Calculated properties

crystal	system	method	remark	distortion energy of the surface on adsorption [eV]	adsorbate distortion energy [eV]	interaction energy of the deformed adsorbate and surface [eV]	E$_c$^nl contribution to E$_{ads}$ [eV]
Mo(C$_6$H$_6$)$_2$(ads) on a-SiO$_2$, OH site density 4.1 /nm²	coverage 0.69 per nm², intact	r2SCAN+rVV10	one small patch, and a learned potential made the glass; the surface is metastable, as it has a lower form	0.15	0.05	-1.26	-0.52